{"compound": "KTi3Bi3Te", "space_group": "R-3m", "method": "r2SCAN", "middle plasma frequency divided by the lowest": 9.8}
{"compound": "Sc4B3C", "space_group": "Cmcm", "method": "r2SCAN", "middle plasma frequency divided by the lowest": 10.9}
{"compound": "RbY3Zn4Te2", "space_group": "R3m", "method": "r2SCAN", "middle plasma frequency divided by the lowest": 8.9}
{"compound": "K3Lu2Zn5Ge5", "space_group": "P-6m2", "method": "r2SCAN", "middle plasma frequency divided by the lowest": 10.7}
{"compound": "KYNi3As3O", "space_group": "P4/mmm", "method": "r2SCAN", "middle plasma frequency divided by the lowest": 14.5}
{"compound": "Na13Sn3Se2", "space_group": "I4/mmm", "method": "r2SCAN", "middle plasma frequency divided by the lowest": 14.5}
{"compound": "NaAl2Ge", "space_group": "I4/mmm", "method": "r2SCAN", "middle plasma frequency divided by the lowest": 11.2}
{"compound": "RbTi2NbBi4", "space_group": "C2/m", "method": "r2SCAN", "middle plasma frequency divided by the lowest": 7.1}
{"compound": "Hf5H3", "space_group": "R-3m", "method": "r2SCAN", "middle plasma frequency divided by the lowest": 5.9}